| crystal | case | method | remark | result |
|---|---|---|---|---|
| near-interface dangling-bond defect on a Si atom bonded to three O atoms, in SiO₂ on the polar (0001)/(000-1) surfaces of 4H-SiC | 4.6 Å into the amorphous SiO2 from interface 1, the Si face, (0001), of 4H-SiC against SiO2, total charge 0, reaction: Si-H + HCl → Si-Cl + H2 | RPBE | one path at one site in one model; not checked against measurements | forward barrier 1.35 eV |
| an O vacancy near the interface of SiO2 on Si(001) (model 2) | 1.4 Å into the Si from interface 1, total charge 0, reaction: Si-Si + H2 → Si-H + H-Si | RPBE | one path at one site in one model; may include a change elsewhere in the stack; the reactants have a lower arrangement; not checked against measurements | forward barrier 2.01 eV; reaction energy (final less initial state) 0.34 eV |